First-principles data

Q: What does RPBE//r2SCAN+rVV10 give for the GaN(0001) surface with 3/4 ML NH₂ and 1/4 ML NH₃ atop Ga, after substitution of Cl for 5.7 NH₂ per nm² (1.05 nm² cell) (remark: the polar slab has an unscreened field)?
A: The E_vac(modified) − E_vac(unmodified), each relative to the potential deep in the slab is 1.28 eV.

Task: estimate the rev-vdW-DF2//r2SCAN+rVV10 result for initially bare 4H-SiC(11-20) after adsorption of 18.6 H per nm² (1.07 nm² cell) (remark: a rebuilt layer, which a real surface needn't reach; r2SCAN+rVV10 missed its lab check on level shifts).
Answer: E_vac(modified) − E_vac(unmodified), each relative to the potential deep in the slab -0.86 eV

Task: estimate the HSE06//r2SCAN+rVV10 result for the fluorinated (110) surface of rutile GeO₂, with initial terminal and bridging F coverages of 5.6 and 5.6 nm⁻², respectively, after substituting 2 F for each of 1.9 O per nm² (1.07 nm² cell) (remark: a rebuilt layer, which a real surface needn't reach; sensitive to the slab's thickness).
Answer: E_vac(modified) − E_vac(unmodified), each relative to the potential deep in the slab 0.09 eV

Q: What does r2SCAN+rVV10 give for the clean rutile SnO₂(110) surface after O → 2 Br exchange at 0.8 O sites per nm² (1.29 nm² cell) (remark: sensitive to the slab's thickness)?
A: The E_vac(modified) − E_vac(unmodified), each relative to the potential deep in the slab is 0.07 eV.